Calculated properties

| Compound | Space group | System | Theory | Remark | Result |
|---|---|---|---|---|---|
| tetragonal Ca4SbAsO(110) surface | I4mm | outermost layer half a plane of Ca, subsurface Ca2SbAsO, from the bulk band edges | r²SCAN | - | ionization energy 2.62 eV |
| α-Al2O3 | R-3c | Ge on Al's site next to interstitial O | HSE06 | - | binding energy Eb ((Ge_Al-O_i)^{••} from Ge_Al^{•} + O_i^{•}, positive if bound) -0.37 eV; binding energy Eb ((Ge_Al-O_i)^{•} from Ge_Al^{•} + O_i^{×}, positive if bound) -0.15 eV; binding energy Eb ((Ge_Al-O_i)′ from Ge_Al^{•} + O_i′′, positive if bound) 0.92 eV; binding energy Eb ((Ge_Al-O_i)′′′ from Ge_Al′ + O_i′′, positive if bound) 0.08 eV |
| cubic RuTaSb | F-43m | Te_Sb | r2SCAN with HSE06 band edges | further charges may be stable | (+/0) defect level above the top of the valence band 1.29 eV; (+/0) defect level below the bottom of the conduction band 0.01 eV |
| orthorhombic ZnCd2Se2S | Cmc21 | N_Se | r2SCAN+rVV10 with HSE06 band edges | further charges may be stable | unpaired electron number in the q = 0 state 1; unpaired electron number in the q = -1 state 0.00 |
| spinel Co3S4(100) surface | - | outermost layer half a plane of Co, subsurface 2 S, from the bulk band edges | r²SCAN | - | ionization energy 5.78 eV |
| orthorhombic Au2BaP4 | Fddd | S_P | r2SCAN with HSE06 band edges | - | (+/0) defect level above the top of the valence band 0.67 eV; (+/0) defect level below the bottom of the conduction band 0.01 eV |
| MgZnTe2 | P-4m2 | Tb on Zn's site | HSE06 | further charges may be stable; 4f levels left out | (+/0) defect level above the top of the valence band 2.50 eV; (+/0) defect level below the bottom of the conduction band 0.05 eV |
| orthorhombic C6H2Cl4InN2S4(010) surface | Cmcm | outermost layer 2 N, subsurface 4 S and 2 Cl, from the bulk band edges | HSE06 | - | CBM depth below vacuum 4.80 eV |